Simulation summary

Within DFT-r2SCAN, Na on In's site in InAl3P4 (space group P-43m) (an ordered alloy) (remark: the spin is unsure) is found to have a Na local moment for q = -1 (PAW sphere) of 0.01 Bohr magnetons.